* CH2OH/Ir(111) precovered with hfac at a density of 1.9 nm⁻², 1.61 nm² cell, hfac: hexafluoroacetylacetonate: r²SCAN+rVV10//rev-vdW-DF2 (remark: the same calculation in rev-vdW-DF2 missed its lab check on clean surfaces) E_form (ref. CH4(g), H2O(g), H2(g)) 0.63 eV